Computed values

At the PBE0 level, tetragonal Na3Hg2In3Te8 (space group P-4) shows a calculated Eg (direct) of 1.845 eV.